| formula | case | method | nearest-neighbor O-W distance (shortest) [Å] | Bader charge of the O solute [e] | Voronoi volume of the O solute [Å³] |
|---|---|---|---|---|---|
| asymmetric Σ75 boundary between bcc W grains with (3 -4 0) and (2 -11 10) boundary planes, misorientation 52.2°, with an interstitial O atom | site ranked 3 of 117 from the most stable by a learned potential, 0.66 solute atoms per nm² | r2SCAN | 2.03 | -1.25 | 13.0 |